{"formula": "TaVNiPt", "sg": "Pmmm", "xc": "DFT (r2SCAN)", "real permittivity ε′ at 633 nm": -8.4, "absorptive part ε2 of the complex permittivity for 633 nm light": 29}
{"formula": "ScNi6Si6", "sg": "P6/mmm", "xc": "DFT (r2SCAN)", "real permittivity ε′ at 633 nm": 4.3, "absorptive part ε2 of the complex permittivity for 633 nm light": 22}
{"formula": "GaBi", "sg": "P21/m", "xc": "r²SCAN+rVV10", "real permittivity ε′ at 633 nm": -34, "absorptive part ε2 of the complex permittivity for 633 nm light": 28}
{"formula": "Sc2VAl3", "sg": "R-3m", "xc": "DFT (r2SCAN)", "real permittivity ε′ at 633 nm": 4.6, "absorptive part ε2 of the complex permittivity for 633 nm light": 23}
{"formula": "SrCaRh2Ge2", "sg": "P4mm", "xc": "DFT (r2SCAN)", "real permittivity ε′ at 633 nm": 1.2, "absorptive part ε2 of the complex permittivity for 633 nm light": 17}
{"formula": "HfCoCuIn", "sg": "F-43m", "xc": "DFT (r2SCAN)", "real permittivity ε′ at 633 nm": 1.4, "absorptive part ε2 of the complex permittivity for 633 nm light": 15}
{"formula": "Ca5CuGa4", "sg": "P4/mmm", "xc": "DFT (r2SCAN)", "real permittivity ε′ at 633 nm": -9.9, "absorptive part ε2 of the complex permittivity for 633 nm light": 9.4}
{"formula": "Mg6InSn2", "sg": "Immm", "xc": "DFT (r2SCAN)", "real permittivity ε′ at 633 nm": -18, "absorptive part ε2 of the complex permittivity for 633 nm light": 31}
{"formula": "BaSr2Pd", "sg": "Cmcm", "xc": "r²SCAN+rVV10", "real permittivity ε′ at 633 nm": -5.9, "absorptive part ε2 of the complex permittivity for 633 nm light": 9.2}
{"formula": "Ti2PtAgAl2", "sg": "P-6m2", "xc": "DFT (r2SCAN)", "real permittivity ε′ at 633 nm": -0.63, "absorptive part ε2 of the complex permittivity for 633 nm light": 20}
{"formula": "Ca3Ir2Cu2Si4", "sg": "Immm", "xc": "DFT (r2SCAN)", "real permittivity ε′ at 633 nm": 0.87, "absorptive part ε2 of the complex permittivity for 633 nm light": 14}
{"formula": "Ba2AuZn3", "sg": "Fmmm", "xc": "DFT (r2SCAN)", "real permittivity ε′ at 633 nm": -11, "absorptive part ε2 of the complex permittivity for 633 nm light": 9.6}